Computed values

r2SCAN+rVV10 predicts that C18H32Cl2N12O4Zn (space group P-1) has an elastic stiffness constant C11 of 20.5 GPa, an elastic stiffness constant C12 of 8.9 GPa, an elastic stiffness constant C13 of 12.5 GPa, an elastic stiffness constant C22 of 14.1 GPa, an elastic stiffness constant C23 of 12.3 GPa and an elastic stiffness constant C33 of 20.6 GPa. r2SCAN meta-GGA gives Sc3Mg3Zn2 (space group R3m) an elastic stiffness constant C11 of 122 GPa, an elastic stiffness constant C12 of 36.0 GPa, an elastic stiffness constant C13 of 20.9 GPa, an elastic stiffness constant C33 of 133 GPa, an elastic stiffness constant C44 of 31.1 GPa and an elastic stiffness constant C14 of -18.0 GPa. r2SCAN+U gives O6Sr2TaV (space group I4/m) an elastic stiffness constant C11 of 306 GPa, an elastic stiffness constant C12 of 96.2 GPa, an elastic stiffness constant C13 of 109 GPa, an elastic stiffness constant C33 of 315 GPa, an elastic stiffness constant C44 of 77.2 GPa and an elastic stiffness constant C66 of 130 GPa. r2SCAN+rVV10 predicts that C12H9Ag3As2N2O12 (space group P-1) has an elastic stiffness constant C11 of 35.8 GPa, an elastic stiffness constant C12 of 19.5 GPa, an elastic stiffness constant C13 of 15.8 GPa, an elastic stiffness constant C22 of 40.6 GPa, an elastic stiffness constant C23 of 27.7 GPa and an elastic stiffness constant C33 of 52.9 GPa. r2SCAN+U predicts that Li8Mn2Pa2O11 (space group P1) has an elastic stiffness constant C44 of 39.6 GPa, an elastic stiffness constant C55 of 38.7 GPa, an elastic stiffness constant C66 of 48.7 GPa, an elastic stiffness constant C14 of -3.4 GPa, an elastic stiffness constant C15 of 4.9 GPa and an elastic stiffness constant C16 of 2.0 GPa. r2SCAN+U gives MgNiO8P2Sr (space group P-1) an elastic stiffness constant C24 of 5.1 GPa, an elastic stiffness constant C25 of 8.9 GPa, an elastic stiffness constant C26 of 9.1 GPa, an elastic stiffness constant C34 of 4.4 GPa, an elastic stiffness constant C35 of 9.0 GPa and an elastic stiffness constant C36 of 1.8 GPa. r2SCAN+rVV10 predicts that AgMnIn2Se4 (space group Fmm2) has an elastic stiffness constant C44 of 17.5 GPa, an elastic stiffness constant C55 of 16.0 GPa and an elastic stiffness constant C66 of 9.8 GPa. r2SCAN meta-GGA predicts that GeNi3S4 (space group C2) has an elastic stiffness constant C11 of 134 GPa, an elastic stiffness constant C12 of 67.1 GPa, an elastic stiffness constant C13 of 50.1 GPa, an elastic stiffness constant C22 of 104 GPa, an elastic stiffness constant C23 of 67.3 GPa and an elastic stiffness constant C33 of 140 GPa. r2SCAN+rVV10 predicts that Ba8FRh2 (space group C2/m) has an elastic stiffness constant C11 of 21.1 GPa, an elastic stiffness constant C12 of 3.8 GPa, an elastic stiffness constant C13 of 1.9 GPa, an elastic stiffness constant C22 of 21.4 GPa, an elastic stiffness constant C23 of 8.2 GPa and an elastic stiffness constant C33 of 19.6 GPa. r2SCAN+U gives YCrW2O8 (space group P2/c) an elastic stiffness constant C44 of 85.3 GPa, an elastic stiffness constant C55 of 92.8 GPa, an elastic stiffness constant C66 of 67.5 GPa, an elastic stiffness constant C15 of -16.8 GPa, an elastic stiffness constant C25 of 25.0 GPa and an elastic stiffness constant C35 of -18.7 GPa. r2SCAN+rVV10 predicts that BeSb2 (space group C2/c) has an elastic stiffness constant C46 of -0.1 GPa. r2SCAN+rVV10 gives CuC10N2H6I4Br2 (space group P-1) an elastic stiffness constant C45 of -2.7 GPa, an elastic stiffness constant C46 of -3.2 GPa and an elastic stiffness constant C56 of 3.0 GPa. r2SCAN meta-GGA predicts that Al4HfPd5 (space group P4/mmm) has an elastic stiffness constant C11 of 193 GPa, an elastic stiffness constant C12 of 153 GPa, an elastic stiffness constant C13 of 148 GPa, an elastic stiffness constant C33 of 225 GPa, an elastic stiffness constant C44 of 87.7 GPa and an elastic stiffness constant C66 of 80.6 GPa. r2SCAN meta-GGA gives VFe3Ga (space group Cmcm) an elastic stiffness constant C44 of 111 GPa, an elastic stiffness constant C55 of 13.6 GPa and an elastic stiffness constant C66 of 108 GPa. r2SCAN meta-GGA predicts that Cr3S2Te2 (space group C2/m) has an elastic stiffness constant C46 of -6.2 GPa. r2SCAN+rVV10 gives CoGeOS (space group P2_1/m) (remark: elastically unstable) an elastic stiffness constant C46 of 1.6 GPa. r2SCAN meta-GGA predicts that HgP2 (space group Pna21) has an elastic stiffness constant C11 of 110 GPa, an elastic stiffness constant C12 of 48.5 GPa, an elastic stiffness constant C13 of 44.6 GPa, an elastic stiffness constant C22 of 87.8 GPa, an elastic stiffness constant C23 of 44.2 GPa and an elastic stiffness constant C33 of 93.5 GPa. r2SCAN meta-GGA gives Ge4La2Pt3Zr (space group P-4m2) an elastic stiffness constant C11 of 181 GPa, an elastic stiffness constant C12 of 92.3 GPa, an elastic stiffness constant C13 of 97.6 GPa, an elastic stiffness constant C33 of 176 GPa, an elastic stiffness constant C44 of 40.1 GPa and an elastic stiffness constant C66 of 38.1 GPa. r2SCAN+rVV10 gives As2AuSn4 (space group P-1) an elastic stiffness constant C11 of 74.7 GPa, an elastic stiffness constant C12 of 50.7 GPa, an elastic stiffness constant C13 of 50.5 GPa, an elastic stiffness constant C22 of 84.2 GPa, an elastic stiffness constant C23 of 44.0 GPa and an elastic stiffness constant C33 of 80.9 GPa. r2SCAN meta-GGA gives F8MgSc2 (space group C2/m) an elastic stiffness constant C11 of 250 GPa, an elastic stiffness constant C12 of 48.4 GPa, an elastic stiffness constant C13 of 81.6 GPa, an elastic stiffness constant C22 of 211 GPa, an elastic stiffness constant C23 of 35.1 GPa and an elastic stiffness constant C33 of 83.7 GPa. r2SCAN meta-GGA predicts that MnRhS4Ti (space group Cm) has an elastic stiffness constant C44 of 45.6 GPa, an elastic stiffness constant C55 of 42.2 GPa, an elastic stiffness constant C66 of 25.6 GPa, an elastic stiffness constant C15 of -5.5 GPa, an elastic stiffness constant C25 of -2.1 GPa and an elastic stiffness constant C35 of -2.6 GPa. r2SCAN meta-GGA predicts that Cu2MnSiSe4 (space group Pmn21) has an elastic stiffness constant C11 of 103 GPa, an elastic stiffness constant C12 of 51.3 GPa, an elastic stiffness constant C13 of 44.8 GPa, an elastic stiffness constant C22 of 97.6 GPa, an elastic stiffness constant C23 of 43.8 GPa and an elastic stiffness constant C33 of 122 GPa. r2SCAN meta-GGA predicts that CLa2N2O4Si (space group P-1) has an elastic stiffness constant C44 of 21.0 GPa, an elastic stiffness constant C55 of 38.8 GPa, an elastic stiffness constant C66 of 48.6 GPa, an elastic stiffness constant C14 of 19.7 GPa, an elastic stiffness constant C15 of 8.5 GPa and an elastic stiffness constant C16 of 10.7 GPa. r2SCAN+rVV10 gives C4H4BrKN2O3 (space group P2_1/c) an elastic stiffness constant C46 of -1.5 GPa.